DFT results

r2SCAN gives CaAu2Ga6 [P4/mmm] an EFG tensor eigenvalue Vzz for Au of -24.1 ×10²¹ V/m² and a (Vxx − Vyy)/Vzz at the Au site of 0.00.